Relaxed structures from a DFT study of a free-standing (001) film of 10 cation layers cut from rutile (P42/mnm) GeO2; 2×2 cell, with 4 H2O taken up on each face per 78 Å² cell

They can include metastable forms, forms that only their symmetry keeps from distorting, and reference structures, such as a clean host or a free molecule. Many lattices were held, and may come from another functional. Learned potentials proposed many of the starting structures, and made any amorphous part.

A film (40 Ge, 16 H and 88 O atoms), relaxed in r2SCAN+rVV10:
144
Lattice="8.8083 0 0 0 8.8083 0 0 0 30.9" pbc="T T F"
H 0.969 0.279 6.98
H 4.686 0.966 6.978
H 5.371 4.686 6.979
H 0.282 5.371 6.979
O 4.072 0.315 7.341
O 4.719 4.072 7.342
O 8.476 4.72 7.341
O 0.317 8.474 7.342
H 3.009 2.738 8.166
H 7.141 3.009 8.166
H 7.414 7.141 8.166
H 2.737 7.412 8.166
O 1.366 1.397 8.955
O 5.799 1.369 8.955
O 7.601 3.105 9.011
O 3.103 3.199 9.011
O 1.395 5.773 8.955
O 5.77 5.801 8.955
O 3.196 7.509 9.011
O 7.507 7.603 9.011
Ge 0.165 0.072 9.068
Ge 4.475 0.166 9.068
Ge 4.568 4.476 9.068
Ge 0.071 4.57 9.068
O 3.538 0.91 10.441
O 7.982 0.86 10.422
Ge 2.15 2.207 10.365
Ge 6.609 2.152 10.365
O 5.312 3.539 10.441
O 0.859 3.58 10.423
O 3.578 5.265 10.423
O 7.942 5.314 10.441
Ge 2.205 6.556 10.366
Ge 6.554 6.611 10.365
O 0.908 7.943 10.441
O 5.263 7.985 10.423
O 7.471 3.047 11.831
O 3.045 3.068 11.831
O 3.067 7.451 11.831
O 7.449 7.472 11.831
Ge 4.393 0.002 11.88
O 5.757 1.337 11.856
O 1.335 1.354 11.856
Ge 4.404 4.395 11.88
Ge 8.797 4.407 11.88
O 1.353 5.741 11.857
O 5.739 5.759 11.856
Ge 0 8.799 11.88
O 3.542 0.859 13.298
O 7.953 0.853 13.301
Ge 2.2 2.209 13.275
Ge 6.612 2.202 13.275
O 5.262 3.544 13.298
O 0.851 3.551 13.3
O 3.549 5.257 13.301
O 7.947 5.264 13.298
Ge 2.208 6.606 13.276
Ge 6.604 6.614 13.275
O 0.858 7.948 13.298
O 5.256 7.955 13.3
Ge 0.003 0.002 14.741
Ge 4.405 0.003 14.741
O 1.347 1.349 14.724
O 5.751 1.348 14.724
O 3.058 3.06 14.723
O 7.462 3.06 14.723
Ge 0.001 4.408 14.741
Ge 4.407 4.406 14.741
O 1.347 5.753 14.725
O 5.751 5.753 14.724
O 3.058 7.464 14.723
O 7.462 7.464 14.723
O 3.548 0.858 16.174
O 7.953 0.858 16.174
Ge 2.201 2.206 16.155
Ge 6.604 2.204 16.155
O 0.855 3.551 16.172
O 5.26 3.551 16.172
O 3.548 5.262 16.174
O 7.952 5.262 16.174
Ge 2.2 6.608 16.155
Ge 6.605 6.61 16.155
O 0.856 7.955 16.172
O 5.26 7.955 16.172
Ge 0.002 0.007 17.621
Ge 4.399 0 17.621
O 1.351 1.348 17.596
O 5.749 1.343 17.598
O 3.064 3.061 17.598
O 7.462 3.055 17.596
Ge 4.406 4.411 17.621
Ge 8.804 4.404 17.621
O 1.345 5.747 17.598
O 5.755 5.753 17.596
O 3.058 7.46 17.596
O 7.468 7.465 17.598
Ge 2.213 2.204 19.016
Ge 6.606 2.194 19.016
O 0.85 3.54 19.04
O 5.271 3.557 19.04
Ge 2.202 6.598 19.016
Ge 6.617 6.608 19.016
O 5.255 7.944 19.04
O 0.867 7.961 19.04
O 3.541 0.846 19.066
O 7.964 0.866 19.066
O 3.56 5.27 19.066
O 7.945 5.25 19.066
Ge 0.051 0.004 20.531
O 5.699 1.339 20.456
O 1.342 1.378 20.473
O 3.068 3.111 20.456
O 7.433 3.064 20.473
Ge 4.455 4.409 20.531
Ge 8.807 4.356 20.531
O 1.295 5.744 20.456
O 5.747 5.782 20.473
O 3.029 7.468 20.473
O 7.472 7.515 20.456
Ge 4.402 8.76 20.531
Ge 6.444 2.278 21.828
Ge 2.129 2.367 21.829
Ge 2.04 6.682 21.829
Ge 6.533 6.771 21.829
O 3.41 0.903 21.884
O 7.907 0.997 21.884
O 0.807 3.572 21.942
O 5.24 3.6 21.942
O 7.814 5.308 21.884
O 3.503 5.401 21.884
O 0.835 8.004 21.942
O 5.211 7.976 21.942
H 8.009 0.543 22.731
H 3.863 0.799 22.732
H 3.605 4.947 22.731
H 8.267 5.204 22.732
O 6.306 1.883 23.558
O 2.524 2.504 23.558
O 1.904 6.288 23.558
O 6.928 6.908 23.558
H 5.654 2.496 23.921
H 1.911 3.156 23.922
H 1.251 6.901 23.921
H 6.315 7.561 23.922

A film (40 Ge, 16 H and 88 O atoms), relaxed in r2SCAN+rVV10:
144
Lattice="8.8083 0 0 0 8.8083 0 0 0 31" pbc="T T F"
H 0.319 0.896 7.043
H 0.537 4.994 6.989
H 5.328 0.351 7.073
O 8.508 0.261 7.424
O 0.105 4.236 7.401
O 4.63 8.587 7.416
O 3.775 5.141 7.594
H 2.82 4.988 7.66
H 2.833 2.85 8.248
H 7.316 2.816 8.254
H 3.247 7.007 8.319
H 7.155 7.377 8.256
O 1.39 1.388 9.043
O 5.829 5.747 9.036
O 1.373 5.777 9.047
O 5.769 1.401 9.059
O 3.221 3.096 9.098
O 7.541 3.155 9.13
O 7.593 7.507 9.109
O 3.11 7.589 9.09
Ge 4.55 0.087 9.16
Ge 0.072 0.172 9.158
Ge 0.125 4.494 9.165
Ge 4.448 4.64 9.172
O 3.565 0.856 10.52
O 7.94 0.901 10.538
Ge 2.199 2.159 10.463
Ge 6.547 2.209 10.466
O 0.907 3.55 10.526
O 5.259 3.598 10.512
O 7.979 5.272 10.528
Ge 2.151 6.621 10.453
Ge 6.604 6.56 10.459
O 5.31 7.944 10.527
O 0.867 7.989 10.505
O 3.528 5.321 10.566
O 1.347 1.34 11.95
O 3.064 3.048 11.925
O 7.45 3.067 11.926
O 1.33 5.767 11.948
O 3.042 7.477 11.929
O 7.472 7.452 11.925
Ge 8.796 0.001 11.972
O 5.734 1.356 11.952
Ge 0.004 4.397 11.977
Ge 4.398 4.402 11.98
O 5.755 5.746 11.952
Ge 4.402 8.796 11.974
O 3.548 0.853 13.395
O 7.945 0.858 13.393
Ge 2.207 2.2 13.371
Ge 6.606 2.207 13.372
O 0.859 3.545 13.393
O 5.257 3.549 13.398
O 3.542 5.261 13.396
O 7.952 5.256 13.397
Ge 2.2 6.613 13.369
Ge 6.613 6.607 13.37
O 5.262 7.95 13.392
O 0.851 7.956 13.393
Ge 0.001 0.002 14.835
Ge 4.406 0.002 14.835
O 1.346 1.348 14.819
O 5.751 1.348 14.82
O 3.058 3.058 14.818
O 7.463 3.059 14.818
Ge 0.002 4.406 14.837
Ge 4.404 4.408 14.838
O 1.346 5.753 14.818
O 5.751 5.753 14.819
O 3.058 7.463 14.817
O 7.462 7.463 14.817
Ge 2.2 2.203 16.25
Ge 6.605 2.204 16.25
Ge 2.201 6.609 16.249
Ge 6.604 6.607 16.249
O 3.548 0.856 16.268
O 7.952 0.857 16.268
O 0.856 3.55 16.266
O 5.259 3.55 16.267
O 3.548 5.261 16.269
O 7.952 5.261 16.269
O 0.855 7.954 16.266
O 5.26 7.954 16.266
Ge 4.406 0.006 17.715
O 1.345 1.341 17.693
O 5.755 1.347 17.69
O 3.058 3.054 17.69
O 7.468 3.06 17.692
Ge 0.002 4.41 17.716
Ge 4.399 4.403 17.716
O 5.749 5.746 17.693
O 1.351 5.751 17.69
O 3.063 7.464 17.692
O 7.462 7.458 17.69
Ge 8.803 8.807 17.715
Ge 2.202 2.192 19.11
Ge 6.617 2.202 19.11
O 5.254 3.537 19.135
O 0.868 3.556 19.135
Ge 2.213 6.607 19.11
Ge 6.606 6.597 19.11
O 0.849 7.941 19.134
O 5.272 7.96 19.134
O 7.944 0.843 19.16
O 3.562 0.865 19.16
O 3.54 5.247 19.161
O 7.966 5.27 19.161
O 1.294 1.336 20.548
O 7.474 3.111 20.548
O 5.698 5.74 20.549
O 3.07 7.515 20.548
Ge 4.458 0.004 20.626
O 5.749 1.377 20.569
O 3.028 3.061 20.569
Ge 0.054 4.408 20.626
Ge 4.401 4.351 20.626
O 1.344 5.781 20.569
O 7.432 7.465 20.569
Ge 8.806 8.756 20.625
Ge 2.037 2.271 21.922
Ge 6.539 2.368 21.922
Ge 6.441 6.675 21.922
Ge 2.134 6.773 21.922
O 7.814 0.901 21.98
O 3.504 0.995 21.98
O 0.835 3.596 22.036
O 5.214 3.57 22.036
O 3.41 5.305 21.98
O 7.909 5.4 21.98
O 0.809 7.975 22.035
O 5.239 8 22.036
H 3.598 0.534 22.824
H 8.276 0.807 22.824
H 8.002 4.938 22.824
H 3.871 5.212 22.824
O 1.884 1.864 23.648
O 6.944 2.52 23.648
O 6.289 6.269 23.648
O 2.54 6.925 23.648
H 1.234 2.48 24.011
H 6.329 3.17 24.011
H 5.639 6.885 24.011
H 1.924 7.575 24.011
